Simulation summary

At the DFT-PBEsol level, hexagonal Yb3AuIn3Ge2 in #189 shows an average DOS within approximately ±0.2 eV of the Fermi level of 1.243 states/eV per atom.
At the r²SCAN+SOC level, PtCu6 in R-3 shows an average DOS within approximately ±0.2 eV of the Fermi level of 0.300 states/eV per atom.
According to hybrid DFT (HSE06), the (110) facet of tetragonal Ta5Mo4Ni in #123 (4.5 Å film) has an average DOS within approximately ±0.2 eV of the Fermi level of 0.714 states/eV per atom.
According to DFT (r2SCAN), tetragonal MnPd4Al5 in #123 has an average DOS within approximately ±0.2 eV of the Fermi level of 0.344 states/eV per atom, a spin polarisation in the vicinity of the Fermi level of -13.14 % and a largest single-site spin moment (m_max) of 3.442 Bohr magnetons.
According to hybrid DFT (HSE06), the (001) surface of Ta2RuPt in C2/m (9.7 Å film) has an average DOS within approximately ±0.2 eV of the Fermi level of 0.516 states/eV per atom.
According to HISS, the (010) facet of orthorhombic ScNb2B4 in #71 (8.4 Å film) has an average DOS within approximately ±0.2 eV of the Fermi level of 0.426 states/eV per atom.
According to N12, the (110) facet of tetragonal Ti2TaMn3 in #123 (8.4 Å film) has an average DOS within approximately ±0.2 eV of the Fermi level of 1.193 states/eV per atom, a spin polarisation in the vicinity of the Fermi level of -30.41 % and a largest single-site spin moment (m_max) of 2.293 Bohr magnetons.
According to DFT-PBEsol, tetragonal Ta2Pt in #140 has an average DOS within approximately ±0.2 eV of the Fermi level of 0.708 states/eV per atom, an isotropic shear modulus μ (Hill approximation) of 111.7 GPa, a VRH-averaged elastic modulus E of 292.4 GPa, a stiffness matrix element C11 of 391.2 GPa, a stiffness matrix element C12 of 219.7 GPa and a stiffness matrix element C13 of 139.9 GPa.
At the HISS level, the (100) surface of Sr2PtZn in P21/m (11.5 Å film) (remark: doubtful) shows an average DOS within approximately ±0.2 eV of the Fermi level of 0.372 states/eV per atom.
At the HSE06+D3(BJ) level, a 2D form of monoclinic NbVS5 in #11 (2 layers) shows an average DOS within approximately ±0.2 eV of the Fermi level of 0.177 states/eV per atom.
According to DFT (r2SCAN), tetragonal V5Al4 in #139 has an average DOS within approximately ±0.2 eV of the Fermi level of 0.528 states/eV per atom.
At the DFT-PBEsol level, the (11-20) surface of Ti4InSnC2 in P-6m2 (4.7 Å film) shows an average DOS within approximately ±0.2 eV of the Fermi level of 0.751 states/eV per atom.
According to HSE03, the (010) facet of orthorhombic TaIr5 in #65 (17.4 Å film) has an average DOS within approximately ±0.2 eV of the Fermi level of 0.652 states/eV per atom.
At the r²SCAN+SOC level, the (110) facet of tetragonal LaCu2SnSb in #129 (4.4 Å film) (remark: doubtful) shows an average DOS within approximately ±0.2 eV of the Fermi level of 0.483 states/eV per atom.
At the r²SCAN+SOC level, the (11-20) facet of rhombohedral La2GaTe in #166 (8.6 Å film) shows an average DOS within approximately ±0.2 eV of the Fermi level of 0.706 states/eV per atom.
According to DFT (LDA), tetragonal Hf2CuGa2 in #127 (remark: doubtful) has an average DOS within approximately ±0.2 eV of the Fermi level of 0.420 states/eV per atom.
According to hybrid DFT (HSE06), the (11-20) facet of hexagonal InSnSb in #186 (4.2 Å film) (remark: doubtful) has an average DOS within approximately ±0.2 eV of the Fermi level of 0.302 states/eV per atom.
According to r²SCAN+SOC, the (10-10) facet of hexagonal LuRhSn in #189 (19.5 Å film) has an average DOS within approximately ±0.2 eV of the Fermi level of 0.585 states/eV per atom.
At the hybrid DFT (HSE06) level, the (11-20) surface of HfCu2 in P6/mmm (6.3 Å film) shows an average DOS within approximately ±0.2 eV of the Fermi level of 0.737 states/eV per atom.
According to r²SCAN+SOC, the (11-20) surface of HfZrN in P3m1 (8.1 Å film) has an average DOS within approximately ±0.2 eV of the Fermi level of 0.632 states/eV per atom.
At the DFT (r2SCAN) level, the (11-20) facet of hexagonal Co3NiCu2 in #187 (6.2 Å film) shows an average DOS within approximately ±0.2 eV of the Fermi level of 0.726 states/eV per atom, a spin polarisation in the vicinity of the Fermi level of -58.18 % and a largest single-site spin moment (m_max) of 2.096 Bohr magnetons.
According to DFT-PBEsol, a (100) surface slab of Ru5Rh (about 12 Å thick ({10-11} on the underlying hexagonal axes), with Ni for the outermost Ru) has an average DOS within approximately ±0.2 eV of the Fermi level of 1.202 states/eV per atom.
According to v2-sregTM, the (110) facet of tetragonal CaZrIr2 in #123 (4.5 Å film) has an average DOS within approximately ±0.2 eV of the Fermi level of 0.591 states/eV per atom.
At the DFT (LDA) level, V3N2 in R-3c shows an average DOS within approximately ±0.2 eV of the Fermi level of 0.745 states/eV per atom.